{"formula": "surface reaction TiI4(ad) → TiI3(ad) + I(ad) on the Si termination of C54-TiSi2(111) in the presence of 17.6 preadsorbed Ti atoms per nm²", "case": "1.36 nm² surface supercell", "xc": "rev-vdW-DF2", "remark": "this method missed its lab check on clean surfaces' barriers", "transition-state energy referenced to the vapour-phase reactant [eV]": -6.28}
{"formula": "reaction Rh(C2H4)2(Cp)* → Rh(C2H4)(Cp)* + C2H4* on Rh(111) precovered with 1.9 (Cp) per nm²", "case": "1.57 nm² surface supercell", "xc": "r2SCAN+rVV10//rev-vdW-DF2", "remark": "the same calculation in rev-vdW-DF2 missed its lab check on clean surfaces' barriers; any barrier to entering the layer is left out; only an estimate, as no saddle converged; the slab's lower magnetic state isn't used", "transition-state energy referenced to the vapour-phase reactant [eV]": -0.10}
{"formula": "the reaction HCl* → Cl* + H* on Mo(110) precovered with 10.7 O per nm²", "case": "1.12 nm² cell", "xc": "RPBE//rev-vdW-DF2", "remark": "the layer has a lower arrangement that the search missed; any barrier to entering the layer is left out; the saddle is mainly another motion than the bond's breaking", "transition-state energy referenced to the vapour-phase reactant [eV]": 0.37}
{"formula": "the reaction RuO3* → RuO2* + O* on Ru(0001) precovered with 3.9 C per nm²", "case": "1.02 nm² cell", "xc": "RPBE//rev-vdW-DF2", "remark": "the search may have missed a lower arrangement of the layer; any barrier to entering the layer is left out; the top lies below the separated reactants or products", "transition-state energy referenced to the vapour-phase reactant [eV]": -2.49}
{"formula": "C2H2(ads) → 2 CH(ads) on Ir(111) with 16.5 preadsorbed Si atoms per nm²", "case": "1.03 nm² surface supercell", "xc": "optB88-vdW//rev-vdW-DF2", "remark": "the same calculation in rev-vdW-DF2 missed its lab check on clean surfaces' barriers; the layer has a lower arrangement that the search missed; the surface itself rearranges; the layer is metastable", "transition-state energy referenced to the vapour-phase reactant [eV]": -1.41}
{"formula": "HCN(ads) → CH(ads) + N(ads) on Al-terminated θ-phase CuAl2(001)", "xc": "RPBE//rev-vdW-DF2", "transition-state energy referenced to the vapour-phase reactant [eV]": -0.10}
{"formula": "fragmentation of adsorbed SiCl3CH3 into CH3 and SiCl3 adspecies on Si-terminated t-MoSi2(112)", "xc": "RPBE//rev-vdW-DF2", "remark": "a lower path, on which other bonds change too, may exist", "transition-state energy referenced to the vapour-phase reactant [eV]": 2.17}